We ran r2SCAN, averaged at 300 K, over all directions on CaSiO3 (calcium metasilicate) (I4/mcm) and found that its direction-averaged hole mass is 1.34 mₑ.
We ran r2SCAN, averaged at 300 K, over all directions on ZnBeS2 (P41212) and found that its direction-averaged hole mass is 0.91 mₑ.
We ran r2SCAN+rVV10, averaged at 300 K on GeAs2O7 (P-1) and found that its direction-averaged hole mass is 8.21 mₑ.
We ran r2SCAN, averaged at 300 K, over all directions on NaAlS2 (I-42d) and found that its direction-averaged hole mass is 1.71 mₑ.
When LuAcS3 (Pnma) is calculated with r2SCAN+rVV10, without spin-orbit coupling, averaged at 300 K, over all directions, the direction-averaged hole mass is 0.63 mₑ.
When Na2SrTeI2 (P4/nmm) is calculated with r2SCAN+rVV10, without spin-orbit coupling, averaged at 300 K, over all directions, the direction-averaged hole mass is 0.68 mₑ.
We ran r2SCAN+rVV10, averaged at 300 K on GaAl3Ge4As4O24 (Pmm2) and found that its direction-averaged hole mass is 1.41 mₑ.
When Zn3Be8GaTe12 (P1) is calculated with r2SCAN, without spin-orbit coupling, averaged at 300 K, over all directions, the direction-averaged hole mass is 3.42 mₑ.
When Dy3CdO2(BH4)2Br4F (P3) is calculated with r2SCAN+rVV10, averaged at 300 K, the direction-averaged hole mass is 2.74 mₑ.
When Mg35Mn4GeO40 (C2/m) is calculated with r2SCAN+U, without spin-orbit coupling, averaged at 300 K, over all directions, the direction-averaged hole mass is 49.33 mₑ.
We ran r2SCAN, averaged at 300 K, over all directions on ordered Mg0.5Zn0.5O (Pmmn) and found that its direction-averaged hole mass is 1.51 mₑ.
When CaBi2O6 (P-31m) is calculated with r2SCAN, averaged at 300 K, over all directions, the direction-averaged hole mass is 5.02 mₑ.
We ran r2SCAN+rVV10, averaged at 300 K on ZnGe4(AsO4)6 (R-3) and found that its direction-averaged hole mass is 15.24 mₑ.
When ZnBe2S3 (Cc) is calculated with r2SCAN, averaged at 300 K, over all directions, the direction-averaged hole mass is 1.06 mₑ.
We ran r2SCAN+rVV10, averaged at 300 K on PbGaF7 (C2/m) and found that its direction-averaged hole mass is 7.67 mₑ.
When InSiAsO6 (P312) is calculated with r2SCAN+rVV10, averaged at 300 K, the direction-averaged hole mass is 3.39 mₑ.
We ran r2SCAN+rVV10, without spin-orbit coupling, averaged at 300 K, over all directions on GaVI3 (Cmcm) and found that its direction-averaged hole mass is 1.94 mₑ.
When W18O53(O2) (P-1) is calculated with r2SCAN, averaged at 300 K, over all directions, the direction-averaged hole mass is 7.89 mₑ.
We ran r2SCAN, without spin-orbit coupling, averaged at 300 K, over all directions on CsGaSe2 (C2/c) and found that its direction-averaged hole mass is 2.14 mₑ.
We ran r2SCAN, averaged at 300 K, over all directions on Ag2BeSiSe4 (I-4) and found that its direction-averaged hole mass is 1.07 mₑ.
When Na2MgSiSe4 (C2) is calculated with r2SCAN, averaged at 300 K, over all directions, the direction-averaged hole mass is 2.22 mₑ.
When TlAl3(BO3)4 (C2/c) is calculated with r2SCAN+rVV10, averaged at 300 K, the direction-averaged hole mass is 6.15 mₑ.
We ran r2SCAN+rVV10, without spin-orbit coupling, averaged at 300 K, over all directions on KTb2I7 (C2/m) and found that its direction-averaged hole mass is 14.94 mₑ.
We ran r2SCAN, averaged at 300 K, over all directions on GaCl2F (P63/m) and found that its direction-averaged hole mass is 11.93 mₑ.